Calculated properties

When potassium vanadium oxide (KV₄O₅) [P1] is calculated with r²SCAN+U, the atomic volume is 11 A^3/atom.
When ThScMn₄ intermetallic [Cmc2₁] is calculated with r2SCAN, the G is 52 GPa and the modulus of elasticity in tension is 121 GPa.
We ran PBE on Ni2SiSe [P-6m2] and found that its atomic volume is 14 A^3/atom.
We ran r2SCAN on zirconium beryllium phosphide (Zr₄BeP) [I422] and found that its atomic volume is 18 A^3/atom.
We ran PBE on barium titanium oxide (BaTiO₃) [P4₁] and found that its total magnetic moment per atom is 0.0 Bohr magnetons per atom.
We ran r2SCAN on shandite-type Ni₃In₂S₂ and found that its calculated energy band gap is 0.0 eV.
When sodium lithium oxide (NaLiO) [P4/nmm] is calculated with r²SCANh, the calculated energy band gap is 5.1 eV.
When yttrium manganese iron oxide (YMnFeO₄) [Imma] is calculated with r2SCAN, the total magnetic moment per atom is 0.0 Bohr magnetons per atom.
We ran PBEsol+DMFT at 600 K with a fixed double counting on TiVMn intermetallic [Imma] (double counting: fixed, kelvin: 600) and found that its magnetic-ion contribution to the states at the poorer edge of the DMFT gap (0 if there is no gap or a wide band sets it) is 0.0 % and its DMFT lasting moment m averaged over the Mn sites is 0.1 Bohr magnetons.
When In₃(PO₄)₂ [I4̄3d] is calculated with an optimally tuned hybrid (PBE-based, with a spin-orbit correction), the calculated difference between the minimum direct gap and the fundamental gap with the optimally tuned hybrid functional is 0.00 eV.
When KYSe2 [R-3m] is calculated with r²SCAN+rVV10, the crystal density is 4.16 g/cc and the cohesive energy of the solid is 4.73 eV/atom.
We ran r2SCAN on Li2O [P-62m] and found that its crystal density is 2.21 g/cc, its E_hull (compound itself excluded from the hull) is 115 meV/atom and its cohesive energy of the solid is 3.87 eV/atom. When Li2O (Fm-3m) is measured, the density is 2010 kg/m³ (298 K, theoretical density) and the cohesive energy is 279 kcal/mol (298 K).